Simulation summary

With r²SCAN+rVV10, we obtain for Sc-doped m-Hf0.5Zr0.5O2 (P21/c), 6.25 cat% Sc, with 1.56% compensating O vacancies (polar-phase (111) in-plane lattice, ε_∥ = +2%, this phase in its lowest-energy epitaxial orientation, single quasirandom Hf15Zr15Sc2O63 supercell) a mean Bader charge of Sc of 2.11 e, a mean Bader charge of Hf of 2.71 e, a mean Bader charge of Zr of 2.68 e and a mean Bader charge of O of -1.35 e.
With r²SCAN+rVV10, we obtain for Sc-doped tetragonal (P42/nmc) HfO2 with Sc on 6.25% of cation sites and compensating vacancies on 1.56% of O sites (polar-phase (111) in-plane lattice, ε_∥ = +3%, this phase in its lowest-energy epitaxial orientation, single quasirandom Hf30Sc2O63 supercell) (remark: the tetragonal cell is distorted, and is tetragonal only on average) a mean Bader charge of Sc of 2.11 e, a mean Bader charge of Hf of 2.73 e and a mean Bader charge of O of -1.37 e.